Cs2AgBiCl6 double perovskite in Fm-3m, -1.2% biaxial strain in the (111) plane | HSE06@PBE | calculated band-gap energy: 2.84 eV [experiment: unstrained Cs2AgBiCl6 (Fm-3m): band gap = 2.8 eV (indirect)]